r2SCAN+rVV10 run on ordered AuGa0.5Al0.5Se2 [No. 82] finished: m_e* (∥ ab) = 0.069 m_0, conduction-band effective mass along c = 0.039 m_0
r2SCAN run on samarium copper silicide (SmCuSi) [No. 194] finished: 5d-projected local density of states at the Fermi level per eV per samarium atom = 0.89, 3d-projected local density of states at the Fermi level per eV per copper atom = 0.078, 3p-projected local density of states at the Fermi level per eV per silicon atom = 0.20
r2SCAN+rVV10 run on Rb3BAs2 [No. 15] finished: normalized first moment of the occupied As 4p projected density of states about the VBM = -1.44 eV
r2SCAN run on intermetallic CaPtAl2 [No. 160] finished: ε″ (interband, 0.5 eV) = 13, ε″ (interband, 0.75 eV) = 34, ε″ (interband, 1 eV) = 25, ε″ (interband, 1.25 eV) = 17, ε″ (interband, 1.5 eV) = 11, ε″ (interband, 2 eV) = 11
r2SCAN+rVV10 run on ScPSe4 [No. 2] finished: C24 = -2.1 GPa, C25 = 0.3 GPa, C26 = 0.3 GPa, C34 = 3.4 GPa, C35 = 0.4 GPa, C36 = 1.3 GPa
r2SCAN run on intermetallic MgRuCuGa [No. 216] finished: ε″ (interband, 0.5 eV) = 37, ε″ (interband, 0.75 eV) = 28, ε″ (interband, 1 eV) = 26, ε″ (interband, 1.25 eV) = 18, ε″ (interband, 1.5 eV) = 15, ε″ (interband, 2 eV) = 11
r2SCAN run on monoclinic lithium indium phosphate finished: hole effective mass along the b axis = 3.2 m_0
r2SCAN run on LaCo3 [R-3m] (remark: metallic, and in good metals electrons carry most of the heat) finished: bulk-to-shear modulus ratio = 2.70, v_l = 4.32 km/s, shear-wave speed c_s = 2.15 km/s, v_m = 2.42 km/s, Debye temperature = 274 K, amorphous limit of the lattice thermal conductivity = 0.70 W/(m K)
r2SCAN run on silver copper palladium fluoride (Ag2CuPdF6) [No. 14] finished: splitting between the top valence band and the next same-spin band = 0.13 eV
r2SCAN+rVV10 run on rubidium manganese telluride (RbMnTe2) [No. 119] finished: 3d-projected local density of states at the Fermi level per eV per manganese atom = 0.19, 5s-projected local density of states at the Fermi level per eV per tellurium atom = 0.006, 5p-projected local density of states at the Fermi level per eV per tellurium atom = 0.62
r2SCAN+rVV10 run on RbTlSiS3 [No. 12] finished: mean Bader effective charge Q_B of Rb = 0.84 e, mean Bader effective charge Q_B of Tl = 0.61 e, mean Bader effective charge Q_B of Si = 2.68 e, mean Bader effective charge Q_B of S = -1.37 e
r2SCAN run on intermetallic Ti2Nb5 [No. 139] finished: fractional change in magnetic moment per fractional change in volume = 4.65, K = 144 GPa
r2SCAN run on BaSr(SeO4)2 [R-3] finished: dE_g/dP = 38.1 meV/GPa, calculated hydrostatic deformation potential of the gap (dE_g/dlnV) = -1.68 eV, calculated slope of the minimum direct gap vs. ln(V/V_0) = -1.68 eV, K = 44.2 GPa
r2SCAN+rVV10 run on Cs3RbK4Br8 [R-3m] finished: ΔE_f = -1.98 eV atom⁻¹
r2SCAN+U run on K3MnF6 [P21/c] finished: shear modulus μ = 9.3 GPa, elastic modulus (E) = 25.8 GPa, Poisson's ratio σ = 0.39, density = 2.88 g/cm³, K = 39.5 GPa, A_U = 5.0
r2SCAN+rVV10 run on Na3YBr6 (sodium yttrium bromide) [No. 14] finished: C11 = 29.9 GPa, C12 = 16.4 GPa, C13 = 12.4 GPa, C22 = 44.5 GPa, C23 = 13.8 GPa, C33 = 35.6 GPa
r2SCAN run on yttrium titanium rhodium germanide (Y2TiRh4Ge3) [No. 115] finished: resistivity–mean free path product along the worst axis = 40.6 ×10⁻¹⁶ Ω m²
r2SCAN run on HfGa4Al [P21/m] finished: resistivity–mean free path product along the worst axis = 22.7 ×10⁻¹⁶ Ω m²
r2SCAN+rVV10 run on lanthanum gallium selenide (La5GaSe8) [No. 82] finished: m_e* (∥ ab) = 0.75 m_0, conduction-band effective mass along c = 1.0 m_0
r2SCAN run on Mg3Pd4Ga4 [Immm] finished: average volume per atom = 16.7 A^3/atom
r2SCAN shifted to the HSE06 gap run on Fr2GeB4O9 [No. 5] finished: lowest photon energy with direct absorption coefficient α_dir ≥ 1 μm⁻¹ = 6.72 eV, calculated absorption onset relative to the band gap = 0.91 eV, lowest photon energy with direct absorption coefficient α_dir ≥ 10 μm⁻¹ = 7.73 eV, direct absorption coefficient at 589 nm = 0.00 per μm, ideal PCE at 0.5 μm absorber thickness (direct transitions only) = 0.0 %
r2SCAN run on intermetallic TaRuRhGa [No. 119] finished: 4s orbital population per Ga atom (occupied states) = 1.1, DOS-weighted average of E − E_F over occupied Ga 4s states = -7.79 eV, 4p orbital population per Ga atom (occupied states) = 2.3, DOS-weighted average of E − E_F over occupied Ga 4p states = -4.13 eV
r2SCAN+rVV10 shifted to the HSE06 gap run on K2TlAsCl6 [No. 146] finished: lowest photon energy with direct absorption coefficient α_dir ≥ 1 μm⁻¹ = 2.88 eV, calculated absorption onset relative to the band gap = 0.02 eV, lowest photon energy with direct absorption coefficient α_dir ≥ 10 μm⁻¹ = 3.38 eV, direct absorption coefficient at 589 nm = 0.00 per μm, ideal PCE at 0.5 μm absorber thickness (direct transitions only) = 5.9 %
r2SCAN run on iron nickel phosphide (FeNiP) [No. 189] finished: electric field gradient (EFG) V_zz at iron nuclei = 1.31 ×10²¹ V/m², asymmetry parameter of the electric field gradient at Fe = 0.92, electric field gradient (EFG) V_zz at nickel nuclei = 2.34 ×10²¹ V/m², asymmetry parameter of the electric field gradient at Ni = 0.60, Ni NQCC (absolute value) = 9.18 MHz, highest ν_NQR(Ni) = 4.86 MHz